First-principles data

Crystal, Space group, Case, Method, Remark, Result
OH-terminated amorphous Al2O3 (7.2 OH nm⁻²), -, "reaction O-H* + MoCp2H2 → O-MoH2(C5H5)* + CpH (MoCp2H2 = bis(cyclopentadienyl)dihydridomolybdenum) at a full inhibitor layer of (dimethylamino)trimethylsilane (bound by SiMe3(NMe2) + H* → SiC3H9* + C2H7N; 2.7 per nm²), supercell area of 1.11 nm²", optB88-vdW//r2SCAN+rVV10, "not checked against measurements; from a constrained structure, not a true saddle; one patch of a glass that a learned potential made; the slab has a lower form", "transition-state energy (relative to the separated reactants) 3.49 eV; activation barrier (from the adsorbed state) 4.35 eV; shift of the transition-state energy by the inhibitor (inhibited less uninhibited surface, each at its best site) 3.17 eV"
the gas-phase dissociation InHI → InI + H, -, -, PBE0-D3(BJ)//ωB97X-D3(BJ), not checked against measurements, bond dissociation energy at 0 K 0.86 eV
InGaZnO4, P2/m, "defect pair of a substitutional Li impurity at the Zn site and a substitutional Sn impurity at the Ga site (LiZn–SnGa), Ga and Zn ordered in rows, charge 0, atom: Sn with 5 O at 1.97 to 2.08 Å, part of the defect", r2SCAN ΔSCF, "such values missed their lab check, which had only other elements", core-level Sn 3d binding-energy shift (relative to Sn on Ga's site at charge +1) -0.47 eV; initial-state part of the Sn 3d shift (relative to Sn on Ga's site at charge +1) -0.49 eV; final-state (screening) part of the Sn 3d shift (relative to Sn on Ga's site at charge +1) 0.02 eV
"GaN (0001) growth surface, 2×2, with N adatoms and H surface coverage", -, "reaction GaCl3(g) + H* → GaCl2* + HCl(g) (exchange with a surface group; the molecule's Cl atom bonds to the surface group's H atom, and the rest of the molecule stays on the surface) at a surface N adatom, surface supercell of 1.05 nm²", r2SCAN+rVV10, the saddle may be that of another motion, zero-point correction to the activation barrier (from the adsorbed state) -0.13 eV; zero-point correction to the transition-state energy (relative to the separated reactants) -0.10 eV